Simulation summary

With r2SCAN+rVV10, we obtain for monoclinic PuPbK2S4 [P2/m] a m_e* of 7.90 mₑ.

Calculations on triclinic VPbCsI6 [P1] with r2SCAN+U+rVV10 yield a m_e* of 11.00 mₑ.

With r2SCAN+rVV10, we obtain for MgSb [Pbca] a m_e* of 0.37 mₑ.

With r2SCAN meta-GGA, we obtain for monoclinic ordered Sc0.25Al0.75N [Cm] a m_e* of 0.34 mₑ.

With r2SCAN+rVV10, we obtain for monoclinic Np2AcK3Se6 [C2/m] a m_e* of 0.61 mₑ.

With r2SCAN+rVV10, we obtain for monoclinic Sr6SbAs2P [P21/c] a m_e* of 0.22 mₑ.

With r2SCAN+rVV10, we obtain for triclinic C14H17N3O4 [P-1] a m_e* of 3.50 mₑ.

With r2SCAN meta-GGA, we obtain for Y2MgPtO6 [R3] a m_e* of 2.70 mₑ.